As measured, unstrained Ga2Se3 (β, Cc) has a band gap of 1.98 eV (300 K, electrical). Within HSE06, monoclinic gallium(III) selenide in Cc (fixed Ga2S3 cell) is found to have a calculated min. direct gap of 2.122 eV.